First-principles data

Al₄CoSi₂Y₂ (I4/mmm) by DFT-r2SCAN -> dip position in the reflection spectrum 480 nm, dip reflectivity R_dip 42 %
AuBi₄Mg₁₀ (I4/m) by r2SCAN+rVV10 -> DOS at the Fermi level 0.30 per eV per atom
Ba6Bi3O (Cmc21) by r2SCAN+rVV10 -> shear modulus μ 7.0 GPa, tensile modulus 19.0 GPa, Poisson ratio 0.36, density ρ 5.37 g/cm³, K 22.8 GPa, elastic anisotropy index Aᵁ 0.88
TlAgCoBr4 (I-4) by r2SCAN+U+rVV10 -> magnetic moment per atom 0.43 μB/atom
CLa₃S₂ (C2/c) by DFT-r2SCAN -> stiffness matrix element C46 -0.3 GPa
V2Cr2Mn (Cmcm) by DFT-r2SCAN -> DOS at the Fermi level 0.50 per eV per atom
LuPd₂Si₂ (I4/mmm) by DFT-r2SCAN (remark: metallic, and in good metals electrons carry most of the heat) -> Wiedemann–Franz estimate of κe at T = 300 K 47 W m⁻¹ K⁻¹, K/μ 2.72, longitudinal sound velocity vL 4.93 km/s, transverse acoustic velocity 2.45 km/s, average sound velocity 2.75 km/s, Debye temperature (ΘD) 322 K, minimum lattice thermal conductivity 0.84 W m⁻¹ K⁻¹
Am₂CuO₁₄S₂Te₂ (P-1) by DFT-HSE06 -> computed electronic band gap 3.40 eV
C₂O₆Rb₂Sr (R-3m) by DFT-r2SCAN -> valence-band separation Ev1 − Ev2 0.03 eV
Li6CaI8 (Fm-3m) by r2SCAN+rVV10 -> average Bader charge of Li 0.91 e, average Bader charge of Ca 1.50 e, average Bader charge of I -0.87 e
AcNOSr (P4/mmm) by DFT-r2SCAN -> computed electronic band gap 0.34 eV
Mg6Rh2Ag (P42/mnm) by DFT-r2SCAN -> V/N 17.3 Å³ per atom
Cl₂Cs₂F₄Hf (C2/m) by DFT-HSE06 -> computed direct band gap 7.37 eV, computed E_gap with SO coupling 7.24 eV, computed min. direct gap (incl. SOC) 7.27 eV
Ge₄Hf₂Ni₄Zr (Immm) by DFT-r2SCAN -> Bader volume averaged over Hf sites 13.4 Å³, Bader volume averaged over Zr sites 14.5 Å³, Bader volume averaged over Ni sites 12.9 Å³, Bader volume averaged over Ge sites 17.4 Å³
C₄H₁₄CaN₂O₇ (P-1) by r2SCAN+rVV10 -> K/μ 2.47, longitudinal sound velocity vL 4.06 km/s, transverse acoustic velocity 2.08 km/s, average sound velocity 2.33 km/s, Debye temperature (ΘD) 335 K, minimum lattice thermal conductivity 1.1 W m⁻¹ K⁻¹
Cl₄Fr₂Ge (I4/mmm) by r2SCAN+rVV10 -> hull distance 25 meV/atom, density ρ 4.58 g/cm³, formation enthalpy with spin-orbit coupling -1.751 eV atom⁻¹
Co14NiIr (P4/mmm) by DFT-r2SCAN -> Bader volume averaged over Co sites 10.7 Å³, Bader volume averaged over Ni sites 11.3 Å³, Bader volume averaged over Ir sites 16.6 Å³
Ag₂Au₅Ba₁₂ (C2/m) by DFT-r2SCAN -> computed electronic band gap 0.00 eV
CrFeGeRu (F-43m) by DFT-r2SCAN -> R(450 nm) 56 %, R(550 nm) 58 %, R(633 nm) 58 %, R(650 nm) 58 %
KCaAsI6 (P312) by DFT-HSE06 -> computed direct band gap 3.23 eV, computed E_gap with SO coupling 2.92 eV, computed min. direct gap (incl. SOC) 2.94 eV
RuY₂Zn₆ (P-3m1) by DFT-r2SCAN -> average interband ε₂ between 800 and 2500 nm 37
NbO₄Ti (Cm) by r2SCAN+U -> nearest-neighbour bond length d(Ti–O) 1.87 Å, nearest-neighbour bond length d(Nb–O) 1.90 Å
VMoO₅ (vanadyl molybdate) (Cm) by r2SCAN+U+rVV10 -> stiffness matrix element C44 43.9 GPa, stiffness matrix element C55 53.9 GPa, stiffness matrix element C66 32.7 GPa, stiffness matrix element C15 -6.5 GPa, stiffness matrix element C25 11.2 GPa, stiffness matrix element C35 0.6 GPa
B₄NiO₁₀Y₂ (P2₁/c) by r2SCAN+U -> V/N 9.0 Å³ per atom